P42/mnm SnO$_2$ with [W_Sn] = 1.7×10²¹ cm⁻³ (6.25% of Sn sites), neutral dopants in a periodic supercell, undoped r2SCAN lattice parameters, without SOC by TASK on r2SCAN geometries (remark: not checked against measurements; one dopant per cell can't show mixed charge states; dopant states pin the Fermi level, so the carrier count is an estimate) → number of free electrons donated by each dopant atom 0.24
gaseous Ni(NH3), name: amminenickel by r2SCAN-D4//ωB97X-D3(BJ) (remark: not checked against measurements) → anion vertical detachment energy (anion consists of loosely bound fragments) 1.20 eV